Simulation summary

With DD-PBE0 on HSE06 geometries, we obtain for Au on Si's site next to interstitial H in diamond cubic Si [Fd-3m] (charge 0, spin 1, about Cs symmetry, nucleus: Si with 4 Si at 2.36 Å, 5.97 Å from the atom with the most spin, mean of 2 alike) (remark: the ground state is unsure) a ∫(ρ↑ − ρ↓) dV over the atom's Voronoi cell of 0.035 electrons.
With DD-PBE0 on HSE06 geometries, we obtain for interstitial titanium in 4H-SiC [P63mc] (4H polytype, charge +1, spin 3/2, about C3v symmetry, nucleus: Ti with 6 C at 2.12 to 2.34 Å and 6 Si at 2.22 to 2.47 Å, part of the defect and with the most spin) a ∫(ρ↑ − ρ↓) dV over the atom's Voronoi cell of 1.479 electrons.